NbSiC (P4/nmm)
functional: mBEEF
mean atomic volume: 11.7 Å3/atom

LiC2N3 (Cmcm)
functional: HSE06+D3
theoretical energy gap: 5.47 eV

In4S3 (R-3m)
functional: PET-MAD-S 1.6 (machine-learned potential)
c44: 21.49 GPa
isotropic Poisson ratio (VRH): 0.298
polycrystalline P-wave velocity: 3.469 km/s
transverse elastic wave velocity in the polycrystal: 1.860 km/s
elastic Debye temperature θ_D: 214.4 K

Sr4ZnMg (P4/mmm)
functional: HSE12s
remark: without LO-TO splitting
highest-frequency Γ mode without LO–TO splitting: 164 1/cm

CoCN2 (P63/mmc)
functional: WC
DOS within ~0.2 eV of E_F: 0.377 states/eV per atom

PtAu5 (Cmmm), (100) plane strained biaxially by -1.2%
functional: DFT (PBEsol)
DOS within ~0.2 eV of E_F: 0.310 states/eV per atom
strain-induced change in total energy: 2.056 meV atom⁻¹
mean biaxial stress (tension positive): -1.881 GPa

InGa3Sb2As2 (Amm2)
functional: DFT (PBEsol)
mean atomic volume: 27.0 Å3/atom

MgSrZn2O4 (I-42m)
functional: DFT (r2SCAN)
harmonic mean of the directional hole effective masses: 1.834 m_e

2H-ZnS, uniaxial strain ∥ [1-100]: +1.5%
functional: SCAN0
theoretical smallest direct gap: 4.373 eV
experiment: unstrained ZnS (2H, P63mc): band gap = 3.91 eV (2 K, gap at Gamma)

Hf3PtS3Se5 (P3m1), (0001) plane strained biaxially by +2%
functional: rVV10
lowest q = 0 optical phonon frequency ν_opt (minus sign if imaginary): 16.42 1/cm

Ba2CaB2SeS5 (Cm)
functional: DFT (LDA)
remark: doubtful: it includes the strain energy of another functional's geometry
ΔE_mix vs. C2/m Ba2CaB2S6 and C2/m Ba2CaB2Se6: -2.407 meV atom⁻¹

La2SeF2Cl2 (R-3m), uniaxial strain ∥ [1-100]: +2.4%
functional: PET-MAD-S 1.6+D3(BJ) (machine-learned potential)
remark: without LO-TO splitting
highest-frequency Γ mode without LO–TO splitting: 306 1/cm

ZrRuIrAl (F-43m)
functional: rev-vdW-DF2
bulk elastic modulus: 212 GPa

SbNTe (P21/c)
functional: rVV10
minimum first-shell distance around Te: 2.805 Å
longest Te bond length in the first coordination shell: 2.957 Å

BeHg3S2Se2 (Fmm2), (001) plane strained biaxially by +1%
functional: hybrid DFT (HSE06)
mean atomic volume: 24.1 Å3/atom

D022 TaAl3 (I4/mmm), -1.5% biaxial strain in the (100) plane, other dimensions held
functional: hybrid DFT (HSE06)
remark: without LO-TO splitting
highest-frequency Γ mode without LO–TO splitting: 379 1/cm